{"compound": "Nb2NiTe4 (niobium nickel telluride)", "space_group": "P-3m1", "method": "r2SCAN+rVV10", "magnetic moment [μB/atom]": 0.00}
{"compound": "TiSe5 (titanium selenide)", "space_group": "Cmcm", "method": "rev-vdW-DF2", "magnetic moment [μB/atom]": 0.00}